Calculated properties

gallium zinc oxide (amorphous, 1 Ga per 1 Zn), H atom (neighbours Ga at 1.61 Å (which has 3 O), Zn at 1.82 Å (3 O); nearest O at 2.80 and 2.80 Å) at an O vacancy holding two H (charge 0; as two H on metals; the missing O was bonded to 1 Ga and 2 Zn; nearest metals Ga at 1.8 Å, Zn at 2.0 Å, Zn at 2.1 Å, Zn at 2.8 Å and Zn at 3.7 Å) / HSE06 on r²SCAN geometries (remark: such values missed their lab check, which had only other elements; a learned potential made the glass) / nuclear quadrupole coupling constant C_Q of ²H 0.083 MHz / EFG asymmetry parameter η 0.21
indium zinc oxide (amorphous, 2 In per 1 Zn), H atom (of a hydroxyl; nearest O at 0.972 and 2.11 Å; its O has Zn at 1.90 Å (which has 4 O), Zn at 2.18 Å (5 O), Zn at 2.30 Å (5 O)) at interstitial H (charge -1; as a hydroxyl; nearest metals Zn at 2.4 Å, Zn at 2.7 Å, Zn at 2.7 Å, In at 2.8 Å and In at 2.9 Å) / LAK on r²SCAN geometries (remark: such values missed their lab check, which had only other elements; a learned potential made the glass; it may ionize in a larger cell; metals trap two of the electrons, and in HSE06 such forms are almost never as stable as charge +1; includes a lasting rearrangement of the glass) / nuclear quadrupole coupling constant C_Q of ²H 0.276 MHz / EFG asymmetry parameter η 0.03
amorphous phase of In-Ga-Zn-O with 5:1:6 cation stoichiometry, H atom (neighbours Zn at 1.64 Å (which has 3 O), Zn at 1.74 Å (3 O); nearest O at 2.65 and 2.88 Å) at an O vacancy holding one H (charge +1; as H on metal; the missing O was bonded to 1 In and 2 Zn; nearest metals Zn at 1.9 Å, Zn at 2.0 Å, In at 2.3 Å, Zn at 2.8 Å and Zn at 3.1 Å) / DFT-r2SCAN (remark: such values missed their lab check, which had only other elements; a learned potential made the glass; includes a lasting rearrangement of the glass) / nuclear quadrupole coupling constant C_Q of ²H 0.072 MHz / EFG asymmetry parameter η 0.25
amorphous phase of In-Ga-Zn-O with 1:3:6 cation stoichiometry, H atom (neighbours Ga at 1.68 Å (which has 3 O), Ga at 1.69 Å (3 O); nearest O at 2.66 and 2.79 Å) at an O vacancy holding one H (charge +1; as H on metal; the missing O was bonded to 2 Ga and 1 Zn; nearest metals Ga at 1.8 Å, Ga at 1.8 Å, Zn at 2.6 Å, Zn at 3.2 Å and Ga at 3.4 Å) / DFT-r2SCAN (remark: such values missed their lab check, which had only other elements; a learned potential made the glass) / nuclear quadrupole coupling constant C_Q of ²H 0.078 MHz / EFG asymmetry parameter η 0.33
amorphous In-Zn oxide (In:Zn = 5:1), H atom (of a hydroxyl; nearest O at 0.988 and 1.88 Å; its O has In at 2.23 Å (which has 5 O), In at 2.23 Å (5 O), In at 2.27 Å (6 O)) at interstitial H (charge +1; as a hydroxyl; nearest metals In at 2.6 Å, In at 2.8 Å, In at 2.9 Å, In at 2.9 Å and In at 3.1 Å) / DFT-r2SCAN (remark: such values missed their lab check, which had only other elements; a learned potential made the glass) / nuclear quadrupole coupling constant C_Q of ²H 0.227 MHz / EFG asymmetry parameter η 0.02
amorphous phase of In-Ga-Zn-O with 1:1:2 cation stoichiometry, H atom (neighbours Zn at 1.85 Å (which has 3 O), In at 1.95 Å (5 O), Zn at 1.99 Å (3 O); nearest O at 2.56 and 2.62 Å) at an O vacancy holding one H (charge -1; as H on metal; the missing O was bonded to 2 In and 2 Zn; nearest metals Zn at 1.7 Å, Zn at 2.0 Å, In at 2.1 Å, In at 2.1 Å and In at 3.1 Å) / HSE06 on r²SCAN geometries (remark: such values missed their lab check, which had only other elements; a learned potential made the glass; it may ionize in a larger cell; metals trap two of the electrons, and in HSE06 such forms are almost never as stable as charge +1) / nuclear quadrupole coupling constant C_Q of ²H -0.032 MHz / EFG asymmetry parameter η 0.38
amorphous phase of In-Ga-Zn-O with 2:1:2 cation stoichiometry, H atom (of a hydroxyl; nearest O at 0.981 and 2.99 Å; its O has In at 2.16 Å (which has 5 O), In at 2.22 Å (5 O), Zn at 2.33 Å (5 O); H at 1.68 Å) at two interstitial H from a split H2 (charge 0; as one H on metal and a hydroxyl; the metals nearest to either H are Zn at 1.6 Å, In at 2.7 Å, In at 2.8 Å, Zn at 2.8 Å and In at 3.1 Å) / LAK on r²SCAN geometries (remark: such values missed their lab check, which had only other elements; a learned potential made the glass) / nuclear quadrupole coupling constant C_Q of ²H 0.254 MHz / EFG asymmetry parameter η 0.04
amorphous phase of In-Ga-Zn-O with 5:1:3 cation stoichiometry, H atom (neighbours In at 1.74 Å (which has 3 O), Zn at 1.98 Å (4 O), In at 2.34 Å (5 O); nearest O at 2.44 and 2.46 Å) at an O vacancy with one H 2.4 Å away (charge -1; as H on metal; the missing O was bonded to 2 In, 1 Ga and 1 Zn; the metals nearest to the vacant site are In at 1.5 Å, In at 1.8 Å, Zn at 2.6 Å, Ga at 2.9 Å and Zn at 3.7 Å) / DFT-r2SCAN (remark: such values missed their lab check, which had only other elements; a learned potential made the glass; it may ionize in a larger cell; metals trap two of the electrons, and in HSE06 such forms are almost never as stable as charge +1) / nuclear quadrupole coupling constant C_Q of ²H 0.062 MHz / EFG asymmetry parameter η 0.45